Simulation summary

Compound	Symmetry	Functional	Remark	Result
CsDyS₂	R3̄m, #166	r2SCAN and r2SCAN+rVV10	-	max. polar LO freq. 293 1/cm
Sb₂SeS₂	Pnma, #62	r2SCAN+SOC	The undoped crystal's own electrons and holes change the coefficient by 10 μV/K or more up to 10¹⁸ per cm³ at 600 K and up to 10¹⁹ at 900 K, and the second set's often at heavier doping and lower temperature too. Those values, of which some even have their sign reversed, hang on the gap, and on giving electrons and holes the same relaxation time. r2SCAN usually makes a gap too narrow. HSE06 gives these bands a gap of 0.73 eV	relaxation-time-normalized electrical conductivity of the undoped crystal parallel to the a axis at 300 K 4.5e-05 ×10¹⁸ per Ω m s; relaxation-time-normalized electrical conductivity of the undoped crystal parallel to the a axis at 600 K 0.020 ×10¹⁸ per Ω m s; relaxation-time-normalized electrical conductivity of the undoped crystal parallel to the a axis at 900 K 0.17 ×10¹⁸ per Ω m s; undoped conductivity σ along lattice vector b divided by scattering time τ at 300 K 0.00024 ×10¹⁸ per Ω m s; undoped conductivity σ along lattice vector b divided by scattering time τ at 600 K 0.14 ×10¹⁸ per Ω m s; undoped conductivity σ along lattice vector b divided by scattering time τ at 900 K 1.6 ×10¹⁸ per Ω m s
Y5Si3	P63/mcm	r²SCAN	-	a-axis thermal pressure coefficient at 300 K 2.0 MPa/K; thermal pressure coefficient along the b axis at 300 K 2.0 MPa/K; temperature derivative of thermal pressure in the c direction at 300 K 2.1 MPa/K
BaCa₂F₈	C2/m, #12	r²SCAN	has imaginary modes	min. phonon freq. (imag. as negative) -122 1/cm; highest lattice vibrational frequency 630 1/cm